DFT results

4H-CSi, N-S pair (N_i–S_C), 4H polytype, charge 0, spin 1/2, on the hexagonal site of C, about C1 symmetry, nucleus: N with 1 S at 1.59 Å and 2 Si at 1.71 to 1.73 Å, part of the defect, 3.07 Å from the atom with the most spin
functional: r²SCAN on HSE06 geometries
remark: this charge is never the stable one
Voronoi atomic spin population ρ: 0.000 electrons

monoclinic HfO2 [P21/c], Ta-Ca pair (Ta_Hf–Ca_Hf), charge 0, spin 1/2, about C1 symmetry, nucleus: Hf with 7 O at 1.97 to 2.38 Å, 2.11 Å from the atom with the most spin
functional: r²SCAN on HSE06 geometries
remark: this charge is never the stable one
Voronoi atomic spin population ρ: -0.011 electrons

zinc-blende AsGa [F-43m], Si-O pair (Si_As–O_As), charge -1, spin 1/2, about C1 symmetry, nucleus: As with 4 Ga at 2.44 to 2.47 Å, 2.47 Å from the atom with the most spin
functional: PBEsol on HSE06 geometries
remark: this charge is never the stable one
Voronoi atomic spin population ρ: 0.047 electrons

c-BN, substitutional Cu on the B site, charge +1, spin 3/2, about Td symmetry, nucleus: Cu with 4 N at 1.80 Å, part of the defect and with the most spin
functional: r²SCAN on HSE06 geometries
Voronoi atomic spin population ρ: 0.835 electrons

monoclinic O2Zr, substitutional Ta on the Zr site, charge 0, spin 1/2, about C1 symmetry, nucleus: Zr with 7 O at 2.05 to 2.28 Å, 3.44 Å from the atom with the most spin
functional: DD-PBE0 on HSE06 geometries
Voronoi atomic spin population ρ: 0.013 electrons

hexagonal La2O3, vacancy-Si pair (V_O–Si_La), charge +2, spin 1/2, on the O site with 6 La at a mean 2.73 Å, about Cs symmetry, nucleus: Si with 4 O at 1.65 to 1.68 Å, part of the defect, 6.0 Å from the atom with the most spin
functional: DD-PBE0 on HSE06 geometries
Voronoi atomic spin population ρ: 0.001 electrons

rutile O2Ti, substitutional Ni on the Ti site, charge -2, spin 1, about D2h symmetry, nucleus: Ti with 6 O at 1.87 to 2.00 Å, 3.54 Å from the atom with the most spin, mean of 4 alike
functional: r²SCAN on HSE06 geometries
Voronoi atomic spin population ρ: 0.012 electrons

zinc-blende Si0.5Ge0.5 [F-43m], substitutional Ag on the Si site, an ordered alloy, charge 0, spin 1/2, about Cs symmetry, nucleus: Ge with 3 Si at 2.36 to 2.38 Å and 1 Ag at 2.47 Å, 4.09 Å from the atom with the most spin
functional: DD-PBE0 on HSE06 geometries
remark: not the lowest state that a search found; not HSE06's ground state; may be spin-contaminated; sensitive to the k-mesh
Voronoi atomic spin population ρ: 0.110 electrons

zinc-blende InP [F-43m], substitutional Si on the P site, charge 0, spin 1/2, about Cs symmetry, nucleus: In with 1 Si at 2.55 Å and 3 P at 2.57 Å, 2.55 Å from the atom with the most spin
functional: DD-PBE0 on HSE06 geometries
remark: sensitive to the k-mesh
Voronoi atomic spin population ρ: -0.001 electrons

zinc-blende GaP, substitutional Ti on the Ga site, charge -1, spin 1, about Td symmetry, nucleus: Ga with 4 P at 2.33 to 2.37 Å, 3.87 Å from the atom with the most spin, mean of 12 alike
functional: r²SCAN on HSE06 geometries
Voronoi atomic spin population ρ: 0.015 electrons

diamond cubic Si [Fd-3m], Sb-Au pair (Sb_Si–Au_Si), charge +1, spin 1/2, about Cs symmetry, nucleus: Si with 4 Si at 2.35 to 2.37 Å, 7.81 Å from the atom with the most spin, mean of 2 alike
functional: HSE
remark: the ground state is unsure
Voronoi atomic spin population ρ: 0.017 electrons
local s-channel spin population (PAW-sphere projection): 0.001 electrons
l = 1 component of the spin population in the atom's PAW sphere: 0.007 electrons
d-projected spin magnetization within the atom's PAW sphere: 0.001 electrons

rutile SnO2 [P42/mnm], Zn on Sn's site next to Zn on Sn's site, charge -3, spin 1/2, about Cs symmetry, nucleus: Sn with 6 O at 2.05 to 2.07 Å, 4.81 Å from the atom with the most spin, mean of 2 alike
functional: PBEsol on HSE06 geometries
remark: a mean over unlike nuclei or directions; another electronic state than HSE06's
Voronoi atomic spin population ρ: 0.000 electrons

rock-salt MgO, Sc-Sc pair (Sc_Mg–Sc_Mg), charge +1, spin 1/2, about D2h symmetry, nucleus: Sc with 6 O at 2.11 to 2.17 Å, part of the defect and with the most spin, mean of 2 alike
functional: DD-PBE0 on HSE06 geometries
Voronoi atomic spin population ρ: 0.394 electrons

ordered Hf0.5Zr0.5O2 [Pc], substitutional S on the O site, polar orthorhombic phase, Hf and Zr in alternate (001) planes, charge -1, spin 1/2, on the O site with 1 Hf and 2 Zr at a mean 2.11 Å, about C1 symmetry, nucleus: Hf with 7 O at 2.06 to 2.24 Å, 3.29 Å from the atom with the most spin
functional: PBEsol on HSE06 geometries
Voronoi atomic spin population ρ: 0.029 electrons

wurtzite AlN, substitutional Ta on the Al site, charge -1, spin 3/2, about Cs symmetry, nucleus: N with 3 Al at 1.82 to 1.86 Å and 1 Ta at 2.08 Å, 2.08 Å from the atom with the most spin, mean of 2 alike
functional: r²SCAN on HSE06 geometries
remark: sensitive to the k-mesh
Voronoi atomic spin population ρ: 0.149 electrons

beta-N4Si3, substitutional Ir on the Si site, charge 0, spin 1/2, about Cs symmetry, nucleus: Ir with 5 N at 1.86 to 2.49 Å, part of the defect and with the most spin
functional: HSE
Voronoi atomic spin population ρ: 0.571 electrons
local s-channel spin population (PAW-sphere projection): 0.034 electrons
l = 1 component of the spin population in the atom's PAW sphere: 0.021 electrons
d-projected spin magnetization within the atom's PAW sphere: 0.490 electrons
N_f↑ − N_f↓ in the atom's PAW sphere: 0.001 electrons

diamond-cubic Ge, substitutional Ag dopant, at the measured lattice, charge -2, spin 1/2, about Cs symmetry, nucleus: Ge with 4 Ge at 2.44 to 2.45 Å, 3.99 Å from the atom with the most spin, mean of 3 alike
functional: r²SCAN on HSE06 geometries
remark: probably depends on the cell's size; sensitive to the k-mesh
Voronoi atomic spin population ρ: 0.021 electrons

monoclinic Ga2O3, substitutional Li on the Ga site, charge +1, spin 3/2, on the Ga site with 4 O at a mean 1.84 Å, about Cs symmetry, nucleus: Ga with 4 O at 1.82 to 1.89 Å, 3.54 Å from the atom with the most spin, mean of 2 alike
functional: HSE
remark: the ground state is unsure
Voronoi atomic spin population ρ: -0.006 electrons
local s-channel spin population (PAW-sphere projection): -0.005 electrons
l = 1 component of the spin population in the atom's PAW sphere: -0.010 electrons
d-projected spin magnetization within the atom's PAW sphere: 0.005 electrons

InGaZnO4 [P2/m], W on Ga's site, Ga and Zn ordered in rows, charge +2, spin 1/2, about Cs symmetry, nucleus: In with 6 O at 2.12 to 2.29 Å, 3.69 Å from the atom with the most spin, mean of 2 alike
functional: HSE
remark: sensitive to the k-mesh
Voronoi atomic spin population ρ: 0.002 electrons
local s-channel spin population (PAW-sphere projection): 0.001 electrons
l = 1 component of the spin population in the atom's PAW sphere: 0.001 electrons

bixbyite In2O3 [Ia-3], substitutional Au on the In site, charge +1, spin 1/2, on the In site with 6 O at a mean 2.18 Å, about Ci symmetry, nucleus: Au with 6 O at 2.03 to 2.27 Å, part of the defect and with the most spin
functional: PBEsol on HSE06 geometries
remark: this charge is never the stable one
Voronoi atomic spin population ρ: 0.352 electrons